DFT (PBEsol) predicts that monoclinic Hg4AuAg3Te4I4 in Pm (remark: doubtful: the cell and its end members may not have kept one structure) has a mixing energy relative to AgHgTeI and AuHgTeI in the Pmma structure of -2.731 meV/atom.